crystal  symmetry  system  functional  remark  result
e + YCl3(THF) → YCl3⁻ + THF (dissociative attachment, gas phase)  -  thf: tetrahydrofuran  B2GP-PLYP-D3(BJ)//ωB97X-D3(BJ)  not checked against measurements  thermochemical threshold at 0 K 0.18 eV
dimerized Ge(100) slab (2×1 reconstruction, one terminal H per dimer atom)  -  band of the wag of CH2 bonded to C and N (mixed with the umbrella of CH3 bonded to C; one mode per cell) at the reacting site after the step Ge-H* + Hf(NEtMe)4 → Ge-NEtMe* + HfH(NEtMe)3, A_cell = 1.3 nm²  PBEsol  the product may have lower forms  harmonic frequency 1312 cm-1
a-GeO2  -  reaction Ge-O + HBr → Ge-Br + H-O of one molecule with one Ge-O bond, one representative site, d(Ge–O) = 1.75 Å, ∠Ge–O–Ge = 135°, attacked Ge bound to 4 O, leaving O to 2 Ge  PBE0-D3(BJ) on r²SCAN+rVV10 geometries  barely checked against measurements; a learned potential made the glass; other bonds change too; probably about 0.2 eV too low, to judge by coupled cluster on molecules; the highest of 2 saddles; the attacked bond doesn't fully break  reaction barrier measured from the free molecule and the empty glass 0.78 eV; barrier height from the molecule's lowest-energy configuration adjacent to the bond 1.23 eV
amorphous In-Zn oxide (In:Zn = 2:1)  -  O atom (bonded to 2 In and 2 Zn at 1.94 to 2.24 Å) (the lower in coupling of 2 such), defect-free, quenched sample 7  LAK on r²SCAN geometries  such values missed their lab check; a learned potential made the glass  ¹⁷O QCC (C_Q) -2.20 MHz
amorphous Ga2O3  -  Ga atom (bonded to 5 O; 3.47 Å from the defect) at interstitial H (charge -1; as a hydroxyl; nearest metals Ga at 2.5 Å, Ga at 2.5 Å, Ga at 2.7 Å, Ga at 2.9 Å and Ga at 3.1 Å)  HSE06 on r²SCAN geometries  such values missed their lab check; a learned potential made the glass; metals trap two of the electrons  ⁷¹Ga quadrupolar coupling constant C_Q 27.9 MHz
SiF3N(CH3)2 on the Ni/Si-terminated NiSi(010) surface (b < a < c setting)  -  -  detailed balance with unit sticking on rev-vdW-DF2  this method missed its lab check on binding energies  common logarithm of the desorption rate coefficient k_des in s⁻¹ at 200 °C 12.4; common logarithm of the desorption rate coefficient k_des in s⁻¹ at 300 °C 13.3; common logarithm of the desorption rate coefficient k_des in s⁻¹ at 400 °C 13.9
shorted metal-ferroelectric-metal structure of Pca2_1 Hf0.5Zr0.5O2(001) with Ti-terminated TiN(111) as top and bottom electrodes  -  8 cation planes thick, ordered alloy, rock-salt TiN strained to fit the film, abrupt single-domain model, polarization counted from cubic fluorite, with 1/2 F added for each outermost cation at its top interface  LDA on r²SCAN+rVV10 geometries  not checked against measurements; sensitive to spin  difference in average electron barrier height of the two interfaces (polarization up minus down) 0.26 eV
P on Si's site near the interface of HfO2/SiO2 on Si(001)  -  distance from interface 1 2.1 Å, within Si, upper (001) face adjoining SiO2  HISS  one site in one model; includes a wider rearrangement of the stack; the same calculation in HSE06 missed its lab check  (+1/0) charge transition level above the Si VBM 0.76 eV
amorphous GaZnO_x (Ga/Zn = 5/1)  -  O atom (neighbours Ga at 1.87 Å (which has 5 O), Ga at 1.93 Å (5 O), Ga at 1.95 Å (5 O)), non-defective cell, melt-quench realization 3, spectrum broadened by 1 eV, photon energies calibrated using the experimental ZnO peak  r²SCAN with a full core hole  not checked against measurements; a learned potential made the glass  O K-edge XANES peak height (absolute cross section, peak 1 of 2) 1.30 Mb; σ_peak (O K-edge, 2nd of 2 peaks) 0.70 Mb
In-Ga-Zn oxide (amorphous, 2:1:2 metal atomic ratio)  -  Ga atom (bonded to 4 O; 3.58 Å from the defect) at interstitial H (charge -1; as a hydroxyl; nearest metals Zn at 2.6 Å, Zn at 2.7 Å, In at 2.7 Å, Ga at 3.0 Å and Zn at 3.2 Å)  HSE06 on r²SCAN geometries  such values missed their lab check; a learned potential made the glass; it may ionize in a larger cell; metals trap two of the electrons, and in HSE06 such forms are almost never as stable as charge +1; includes a lasting rearrangement of the glass  ⁷¹Ga quadrupolar coupling constant C_Q 8.1 MHz
a Ga vacancy near the interface of pseudomorphic Al0.25Ga0.75N on GaN(0001)  -  6.1 Å into the Al0.25Ga0.75N from interface 2, the N face, (000-1), of GaN against Al0.25Ga0.75N, at a site bonded to 4 N  HSE06  one site in one model; this method missed its lab check  (0/-1) charge transition level above the VBM of GaN 1.32 eV; depth of the (0/-1) level below the GaN conduction band minimum 1.89 eV; (0/-1) charge transition level above the VBM of Al0.25Ga0.75N 1.58 eV; depth of the (0/-1) level below the Al0.25Ga0.75N conduction band minimum 2.13 eV; (-1/-2) charge transition level above the VBM of GaN 1.67 eV; depth of the (-1/-2) level below the GaN conduction band minimum 1.54 eV
C  Fd-3m  vacancy of C next to a vacancy of C, charge -1, spin 1/2, about Cs symmetry, nucleus: C with 3 C at 1.50 to 1.51 Å, 3.05 Å from the atom with the most spin  PBEsol on HSE06 geometries  may be spin-contaminated  A_iso(¹³C) 110 MHz; b(¹³C) (where A∥ = a + 2b) 24.5 MHz; N↑ − N↓ in the atom's Voronoi cell 0.238 electrons
amorphous In-Zn oxide (In:Zn = 1:2)  -  In atom (bonded to 6 O; 3.37 Å from the defect) at interstitial H (charge +1; as a hydroxyl; nearest metals Zn at 2.4 Å, Zn at 2.5 Å, Zn at 2.6 Å, Zn at 2.7 Å and In at 2.7 Å)  LAK on r²SCAN geometries  such values missed their lab check, which had only other elements; a learned potential made the glass  C_Q(¹¹⁵In) 270 MHz
the reaction Al(CH3)3* → Al(CH3)2* + CH3* on Rh(100)  -  -  rev-vdW-DF2  it probably has a faster way to split  r(Al···C) of the scissile bond in the transition structure 2.79 angstrom; TS imaginary mode frequency with a frozen slab (absolute value) 53 cm-1; q_Bader(ads) at the TS 0.77 e
free-standing (100) slab of antipolar orthorhombic (Pbca) HfO2 with 6 cation layers  -  planes indexed using lattice constants 10.0, 5.2, 5.0 Å, surface oxygen replaced by NH, 2 on each face of the 26 Å² cell  r²SCAN on r²SCAN+rVV10 geometries  not checked against measurements; the bare film is only metastable  surface functionalization energy per O replaced by NH (from the bare film, reactant NH3, byproduct H2O, negative if downhill) 0.922 eV
wurtzite AlN  -  antimony incorporated on the nitrogen sublattice, charge +2, spin 1, about Cs symmetry, nucleus: Al with 3 N at 1.83 to 1.86 Å and 1 Sb at 2.48 Å, 2.48 Å from the atom with the most spin, mean of 2 alike  HSE06  -  e²qQ/h of ²⁷Al 17.2 MHz; asymmetry of the EFG tensor 0.22; N↑ − N↓ in the atom's Voronoi cell 0.100 electrons; s-projected spin magnetization within the atom's PAW sphere 0.001 electrons; l = 1 component of the spin population in the atom's PAW sphere 0.023 electrons; atomic d spin population ρ_d (PAW sphere) 0.014 electrons